Task: estimate the r²SCAN+rVV10 result for Ba2PtH4 (Pnma).
Answer: formation energy -0.69 eV per atom

Q: What does DFT (r2SCAN) give for YTiSi (P4/nmm)?
A: The mean energy of a set of vacancies is 2.50 eV.

Q: What does DFT (r2SCAN) give for the Ni3SnBi(001) surface (Pnma)?
A: The adsorption energy of whole CO2 in r2SCAN is -0.12 eV.

Task: estimate the DFT (r2SCAN) result for Y2NF (R-3m).
Answer: density 5.19 g/cm³, cohesive energy 5.78 eV/atom and states at Fermi level 0.22 per eV per atom

Task: estimate the r²SCAN+rVV10 result for CoGeSe (P21/c).
Answer: density 7.47 g/cm³, energy above competing phases 18 meV/atom and cohesive energy 4.20 eV/atom

Q: What does DFT (r2SCAN) give for the (110) surface of BaCu3Al2 (Cmmm)?
A: The surface energy is 0.83 J/m².

Task: estimate the DFT (r2SCAN) result for VNi3 (P21/m).
Answer: formation energy -0.22 eV per atom

Q: What does DFT (r2SCAN) give for PbTaO2N (P31)?
A: The bulk modulus is 127 GPa.

Q: What does DFT (r2SCAN) give for a neutral Al vacancy in Sc4AlN3 (Cmcm)?
A: The change of the net moment by a vacancy is 0.20 μB.

Task: estimate the the study of a defect (r²SCAN+rVV10, against HSE06's band edges) result for interstitial H in AlSi2C2N (Cmc21).
Answer: defect's formation energy in mid-gap, under the growth that favours it 2.42 eV

Q: What does DFT (r2SCAN) give for VCrC2 (R-3m)?
A: The magnetic moment is 0.00 μB per atom.

In experiments on CdAl2S4 (tetragonal, I-4), the band gap is 4.2 eV (approximate).
Q: What does HSEsol give for spinel CdAl2S4?
A: The calculated band gap is 3.46 eV.

Task: estimate the DFT (r2SCAN) result for Hf3In2B4 (P-6m2).
Answer: shear modulus 78 GPa and Young's modulus 199 GPa

Q: What does DFT (r2SCAN) give for the (001) surface of ReAl2 (I4/mmm)?
A: The surface energy is 1.36 J/m².

Q: What does r²SCAN+rVV10 give for the Ra3SnSi3Se(22-1) surface (C2/m)?
A: The surface energy is 0.53 J/m².

Q: What does DFT (PBEsol) give for Zr30BeIn4Bi18N (P31m)?
A: The density is 9.80 g/cm³, the energy above competing phases is 26 meV/atom and the states at Fermi level is 0.50 per eV per atom.

Task: estimate the DFT (r2SCAN) result for ZnAlON (P3m1).
Answer: formation energy -1.69 eV per atom

Q: What does DFT (r2SCAN) give for the Ni8In4TaTe8(10-10) surface (P63/mmc) (remark: on (10−10), next to Ni)?
A: The barrier to splitting gaseous CH4 in r2SCAN is 1.39 eV, the transition-state energy for splitting CH4 in r2SCAN is 1.39 eV and the energy of CH4's fragments side by side in r2SCAN is 1.37 eV.

Task: estimate the r²SCAN+rVV10 result for Ba2Pd (P-3m1).
Answer: density 4.68 g/cm³, cohesive energy 3.38 eV/atom and states at Fermi level 0.424 per eV per atom

Task: estimate the r²SCAN+D4 result for V4Sb7Se17 (P1).
Answer: formation energy -0.50 eV per atom

Q: What does DFT (r2SCAN) give for Na5SiP3 (P21/c)?
A: The bulk modulus is 33 GPa.

Q: What does r²SCAN+D4 give for NbVO2(AsO4)2 (P4/n)?
A: The shear modulus is 48 GPa and the Young's modulus is 111 GPa.

Q: What does hybrid DFT (HSE06) give for Mg9V2O12 (C2/m)?
A: The calculated band gap is 2.94 eV.

Task: estimate the the study of a defect (r²SCAN, against HSE06's band edges, with one trapped carrier's self-interaction removed) result for Se on Br's site in Sr3AsBr3 (Pm-3m).
Answer: defect's formation energy in mid-gap, under the growth that favours it 0.53 eV